substitutional Ir on a top-layer Si site of the Si/Ti-terminated C54 TiSi2(131) surface, c > b > a cell setting; rev-vdW-DF2 (remark: this method missed its lab check on pure metals; metastable, as a structure with a displaced host atom lies lower); Ir-for-Si substitution energy vs. solid iridium and silicon 0.63 eV; impurity segregation energy, E(this site) − E(same site type 4.6 Å deep) -0.37 eV
P on one Ti site 4.2 Å below the TiN(100) surface; BEEF-vdW on rescaled rev-vdW-DF2 geometries (remark: the same calculation in rev-vdW-DF2 missed its lab check on pure metals); substitutional impurity formation energy (μ_P set by gaseous PH3 minus 3/2 H2, μ_Ti by bulk solid Ti) 5.62 eV
Ti substituting for one Si atom at a depth of 0.7 Å in Si/Ti-terminated TiSi(210), axes labelled so that b < c < a; BEEF-vdW on rescaled rev-vdW-DF2 geometries (remark: the same calculation in rev-vdW-DF2 missed its lab check on pure metals); Ti-for-Si substitution energy vs. solid titanium and silicon 2.40 eV; impurity segregation energy, E(this site) − E(same site type 5.0 Å deep) -0.26 eV